chain-C6 adsorbed on Si-terminated tetragonal WSi2(112) (chain-C6: a chain of bare carbon atoms) was studied in r2SCAN+rVV10//rev-vdW-DF2 (remark: the same calculation in rev-vdW-DF2 missed its lab check), where its formation energy relative to CH<sub>4</sub>(g) and H<sub>2</sub>(g) equals 10.99 eV.

Within r2SCAN+rVV10//rev-vdW-DF2, adsorbed MoO on Mo(111) (remark: the same calculation in rev-vdW-DF2 missed its lab check) is found to have an E<sub>form</sub> (ref. Mo(s), H<sub>2</sub>O(g), H<sub>2</sub>(g)) of -1.36 eV.

Within HSE06 (relaxed in HSE06), interstitial Cl in amorphous InGaZnO4 (cooled at 270 K/ps) (at a site where it rests at charge -1 as a chloride ion, with Cl bonded to Zn at 2.39 Å, In at 2.53 Å, Ga at 2.57 Å, Fermi level at the conduction band minimum, against ½Cl2) (remark: a learned potential made the glass; not checked against measurements; one site in one model; includes a lasting rearrangement of the glass) is found to have an energy required to form the defect in charge state -1 of -1.13 eV.

CHNH adspecies on the Si termination of tetragonal MoSi<sub>2</sub>(112) was studied in r2SCAN+rVV10//rev-vdW-DF2 (remark: the same calculation in rev-vdW-DF2 missed its lab check), where its formation energy E<sub>f</sub> with respect to gaseous CH<sub>4</sub>, NH<sub>3</sub> and H<sub>2</sub> equals 1.66 eV.

adsorbed cyclo[C(CCH<sub>2</sub>)CCHCHCH] on the Si-terminated NiSi<sub>2</sub>(111) surface was studied in r2SCAN+rVV10//rev-vdW-DF2 (remark: the same calculation in rev-vdW-DF2 missed its lab check), where its formation energy relative to CH<sub>4</sub>(g) and H<sub>2</sub>(g) equals 9.44 eV.

Within optB88-vdW//rev-vdW-DF2, SiHI adsorbed on the Si/Ti-terminated Ti<sub>5</sub>Si<sub>3</sub>(0001) surface (remark: the same calculation in rev-vdW-DF2 missed its lab check; the program warned about an electronic state) is found to have a formation energy E<sub>f</sub> with respect to gaseous SiH<sub>4</sub>, HI and H<sub>2</sub> of -2.73 eV.

Within DD-PBE0, the N dopant at the O site of amorphous In-Ga-O with cation ratio In:Ga = 2:1 (n-type limit (E<sub>F</sub> at the CBM), ½N<sub>2</sub> and ½O<sub>2</sub> reservoirs, O site with pre-defect bonds to In of 2.12, 2.15, 2.24 and 2.26 Å) (remark: a learned potential made the glass; not checked against measurements, and a related check on crystals missed; a single hole may be bound too weakly; one site in one model) is found to have an energy required to form the defect in charge state 0 of 4.43 eV.

Within DD-PBE0, amorphous indium gallium zinc oxide (In:Ga:Zn = 1:1:4 in atomic ratio) with interstitial fluorine (site occupied as fluoride at defect charge -1, F shared by two Zn cations 1.93 and 2.15 Å away, electron chemical potential at the CBM, ½F<sub>2</sub> reference state) (remark: a learned potential made the glass; not checked against measurements; one site in one model) is found to have an energy required to form the defect in charge state -1 of -3.49 eV.

interstitial C near the interface of SiO2 on the polar faces of 4H-SiC (4.5 Å into the amorphous SiO2 from interface 2, the C face, (000-1), of 4H-SiC against SiO2, bonded to 1 O + 1 Si at charge +2, bonded to 1 O + 2 Si at charge -2, Fermi level at the VBM of 4H-SiC, against graphite) was studied in HISS (remark: one site in one model; includes a wider rearrangement of the stack; not converged with the cell's size; not checked against measurements), where its formation energy of the -2 charge state equals 12.30 eV.

Within rev-vdW-DF2, CH<sub>2</sub>OH on the Si/Ti-terminated C54 TiSi<sub>2</sub>(131) surface (a < b < c setting) (remark: this method missed its lab check) is found to have a formation energy E<sub>f</sub> with respect to gaseous CH<sub>4</sub>, H<sub>2</sub>O and H<sub>2</sub> of 0.45 eV.

the F dopant at the O site of amorphous In-Zn-O with cation ratio In:Zn = 1:1 (O site originally coordinated by three In at 2.08, 2.12 and 2.15 Å, Fermi level at the CBM, relative to ½F<sub>2</sub> and ½O<sub>2</sub>) was studied in HISS (remark: a learned potential made the glass; not checked against measurements; one site in one model; may include the glass's own relaxation), where its energy required to form the defect in charge state +1 equals -1.00 eV and its energy required to form the defect in charge state -1 equals -0.38 eV.

Within HSE06, oxygen interstitial (O_i) in amorphous In-Zn oxide with In:Zn = 1:3 (at a site where it rests at charge 0 as a peroxide ion, with O bonded to Zn at 2.07 Å, In at 2.28 Å, In at 2.41 Å, and O bonded to Zn at 2.05 Å, Zn at 2.10 Å, In at 2.22 Å, Fermi level at the conduction band minimum, against ½O2) (remark: a learned potential made the glass; not checked against measurements, and a related check on crystals missed; one site in one model; includes a lasting rearrangement of the glass) is found to have an energy required to form the defect in charge state 0 of 0.82 eV.

Within PBEsol, the Cu vacancy on fcc Cu(110) (in a larger cell of 160 sites, ideal cut) (remark: not checked against measurements) is found to have an E<sub>f</sub> (relative to bulk) of 0.37 eV.

molecular O<sub>2</sub> trapped interstitially in an amorphous In/Ga/Zn oxide, In:Ga:Zn = 3:1:2 (adjacent to a void, where the 0 charge state is a spin-triplet O<sub>2</sub> molecule with one O coordinated to Zn at 2.45 Å and the other to no cation, E<sub>F</sub> at the conduction band edge, with respect to gaseous O<sub>2</sub>) was studied in r2SCAN (remark: a learned potential made the glass; not checked against measurements, and a related check on crystals missed; without dispersion; one site in one model; includes a lasting rearrangement of the glass), where its energy required to form the defect in charge state -1 equals 0.71 eV.

N occupying the oxygen site in amorphous 2:2:1 In-Ga-Zn oxide (O site with Ga, Zn and In neighbors at 1.83, 1.99 and 2.18 Å in the pristine host, Fermi level at the CBM, relative to ½N<sub>2</sub> and ½O<sub>2</sub>) was studied in HSE06 (remark: a learned potential made the glass; not checked against measurements, and a related check on crystals missed; a single hole may be bound too weakly; one site in one model), where its energy required to form the defect in charge state 0 equals 4.82 eV.

adsorbed CHCH<sub>2</sub>CH<sub>2</sub>C on Ir(211) was studied in optB88-vdW//rev-vdW-DF2 (remark: the same calculation in rev-vdW-DF2 missed its lab check), where its formation energy relative to CH<sub>4</sub>(g) and H<sub>2</sub>(g) equals 2.35 eV.

CN adsorbed on Ni-terminated δ-Ni2Si(100) (axes b < a < c) was studied in r2SCAN+rVV10//rev-vdW-DF2 (remark: the same calculation in rev-vdW-DF2 missed its lab check), where its formation energy E<sub>f</sub> with respect to gaseous CH<sub>4</sub>, NH<sub>3</sub> and H<sub>2</sub> equals 2.12 eV.

atomic O adsorbed on Ru(10-15) precovered with 8.9 O per nm² (1.35 nm² cell) was studied in optB88-vdW//rev-vdW-DF2 (remark: the same calculation in rev-vdW-DF2 missed its lab check on clean surfaces; the layer rearranges into a higher form than its reference, and a lower one may exist; the search may have missed a lower arrangement of the layer), where its formation energy relative to H<sub>2</sub>O(g) and H<sub>2</sub>(g) equals 0.54 eV and its adsorption energy penalty vs. the clean surface (positive = weaker binding) equals 1.37 eV.

amorphous indium gallium zinc oxide (In:Ga:Zn = 3:1:1 in atomic ratio) with interstitial chlorine (where the charge -1 state is a chloride ion with Cl bound to one Ga at 2.35 Å and another at 2.68 Å, Fermi energy at the conduction band edge, relative to half a Cl<sub>2</sub> molecule) was studied in HSE06 (remark: a learned potential made the glass; not checked against measurements; one site in one model), where its energy required to form the defect in charge state -1 equals 0.22 eV.

iPr-amd adsorbed on Co/Si-terminated CoSi(100) (iPr-amd: N,N'-diisopropylacetamidinate) was studied in optB88-vdW//rev-vdW-DF2 (remark: the same calculation in rev-vdW-DF2 missed its lab check), where its formation energy E<sub>f</sub> with respect to gaseous CH<sub>4</sub>, NH<sub>3</sub> and H<sub>2</sub> equals 4.46 eV.

Within HISS, fluorine interstitial (F_i) in amorphous In-Zn oxide with In:Zn = 1:5 (fluoride site in the -1 state, F bound to 3 Zn (2.04, 2.16, 2.33 Å), E<sub>F</sub> at the CB edge, vs. ½F<sub>2</sub>) (remark: a learned potential made the glass; not checked against measurements; one site in one model) is found to have an energy required to form the defect in charge state -1 of -3.57 eV.

Within DD-PBE0, a peroxo species hosting self-trapped holes (charge state +2) in amorphous In-Ga-Zn-O (cation composition 4:1:1) (on atoms up to a few Å from a valence-band-edge O atom initially bound to Zn at 1.92 and 1.92 Å and to In at 2.04 Å, Fermi energy at the conduction band edge, with respect to the perfect film) (remark: a learned potential made the glass; not checked against measurements, and a related check on crystals missed; one site in one model) is found to have an energy required to form the defect in charge state +2 of 3.19 eV.

adsorbed NCCN on Rh(211) was studied in RPBE//rev-vdW-DF2 (remark: the same calculation in rev-vdW-DF2 missed its lab check), where its formation energy E<sub>f</sub> with respect to gaseous NH<sub>3</sub>, CH<sub>4</sub> and H<sub>2</sub> equals 5.64 eV.

Within r2SCAN+rVV10//rev-vdW-DF2, cyclo[CCH<sub>2</sub>CHCHCHCHCHCH] adsorbate on the Si-terminated PtSi(011) facet (axes b < a < c) (remark: the same calculation in rev-vdW-DF2 missed its lab check) is found to have a formation energy relative to CH<sub>4</sub>(g) and H<sub>2</sub>(g) of 8.83 eV.

amorphous indium gallium zinc oxide (In:Ga:Zn = 5:1:6 in atomic ratio) with interstitial fluorine (site occupied as fluoride at defect charge -1, F bound 2.12 Å from Zn and 2.12 Å from In, electron chemical potential at the CBM, ½F<sub>2</sub> reference state) was studied in r2SCAN (remark: a learned potential made the glass; not checked against measurements; one site in one model), where its energy required to form the defect in charge state -1 equals -2.82 eV.

N occupying the oxygen site in amorphous 2:3:1 In-Ga-Zn oxide (O site originally coordinated by two Ga (1.94, 2.06 Å) and two In (2.23, 2.37 Å), Fermi level at the CBM, relative to ½N<sub>2</sub> and ½O<sub>2</sub>) was studied in HSE06 (relaxed in HSE06) (remark: a learned potential made the glass; not checked against measurements, and a related check on crystals missed; one site in one model), where its energy required to form the defect in charge state +1 equals 5.08 eV, its energy required to form the defect in charge state 0 equals 4.81 eV and its energy required to form the defect in charge state -1 equals 3.45 eV.

near-interfacial oxygen vacancy in the Al<sub>2</sub>O<sub>3</sub>/GaN(0001) system (4.8 Å deep in a-Al<sub>2</sub>O<sub>3</sub> on Ga-face GaN (0001), interface 1, 3 Al neighbours, Fermi level at the GaN valence-band maximum, chemical potential from the O<sub>2</sub> molecule) was studied in HISS (remark: one site in one model; not converged with the cell's size; not checked against measurements), where its formation energy of the +1 charge state equals 4.63 eV.

N occupying the oxygen site in amorphous 1:2:1 In-Ga-Zn oxide (relative to half a molecule each of N<sub>2</sub> and O<sub>2</sub>, electron chemical potential at the CBM, O site with original nearest neighbours Ga at 1.84, 1.87 Å and Zn at 2.33 Å) was studied in r2SCAN (remark: a learned potential made the glass; not checked against measurements, and a related check on crystals missed; one site in one model), where its energy required to form the defect in charge state +1 equals 5.44 eV and its energy required to form the defect in charge state -1 equals 3.96 eV.

Al(CH3)Cl adsorbed on Al/Ni-terminated NiAl(110) was studied in r2SCAN+rVV10//rev-vdW-DF2 (remark: the same calculation in rev-vdW-DF2 missed its lab check), where its ΔE<sub>f</sub> [Al(s), CH<sub>4</sub>(g), HCl(g), H<sub>2</sub>(g) reference] equals -1.89 eV.

AlH(N(CH<sub>3</sub>)<sub>3</sub>) adsorption on Al-terminated RuAl(100) was studied in r2SCAN+rVV10//rev-vdW-DF2 (remark: the same calculation in rev-vdW-DF2 missed its lab check), where its ΔE<sub>f</sub> [Al(s), CH<sub>4</sub>(g), NH<sub>3</sub>(g), H<sub>2</sub>(g) reference] equals 2.56 eV.

Within optB88-vdW//rev-vdW-DF2, CH3O adsorbed on Sc/Si-terminated ScSi(010) (axes c < a < b) (remark: the same calculation in rev-vdW-DF2 missed its lab check) is found to have a formation energy E<sub>f</sub> with respect to gaseous CH<sub>4</sub>, H<sub>2</sub>O and H<sub>2</sub> of -0.84 eV.

Within rev-vdW-DF2, Ta(C2H5)Cl4 adsorbed on Al-terminated Al3Ta(110) (remark: this method missed its lab check) is found to have a ΔE<sub>f</sub> [Ta(s), CH<sub>4</sub>(g), HCl(g), H<sub>2</sub>(g) reference] of -3.72 eV.